Computed values

In experiments on ZnO (P63mc), the band gap is 3.2 eV (300 K). At the WC level, B4 zinc oxide shows a calculated bandgap of 0.91 eV.
According to rigid-ion Morse (force field), α-LiAlO2 (space group R-3m) (+0.8% biaxial strain in the (11-20) plane) has an E_strained − E_unstrained of 1.149 meV per atom and an average in-plane stress (tensile positive) of 2.855 GPa.
According to PET-MAD-S 1.6 (machine-learned potential), rock-salt HfC (space group Fm-3m) (+3% shear strain between [001] and [110]) has an E_strained − E_unstrained of 5.476 meV per atom and a shearing stress of 4.726 GPa.
According to DFT-PBEsol, cubic Sc2NiPd (space group Fm-3m) has a mean atomic volume of 16.4 Å3/atom.
According to DFT (LDA), MgCaO2 (space group R-3m) has a calculated Eg (direct) of 4.634 eV.
According to WC, rhombohedral potassium niobate (space group R3m) has a CBM effective mass of 0.65 m₀.
At the PET-OMat-S (machine-learned potential) level, half-Heusler TiNiSi (5 GPa) shows a κl,avg (300 K) of 36.18 W/(m·K) and a lattice thermal conductivity (κxx + κyy + κzz)/3 at room temperature with one isotope per element of 41.20 W/(m·K).
At the DFT-PBEsol level, trigonal AlBNP (space group P3m1) (-1.5% [1-100] uniaxial strain) shows a lowest zone-centre optic mode frequency (negative when imaginary) of 177.4 cm⁻¹.